Calculated properties

[DFT-r2SCAN] Pd at the Σ13 (320)[001] symmetric tilt grain boundary in fcc Cu, most favorable segregation site, 1 solute per 0.69 nm²: shortest Pd-Cu distance from the solute = 2.68 angstrom, Bader charge of the Pd solute = -0.34 e, V_Vor(Pd solute) = 13.9 Å^3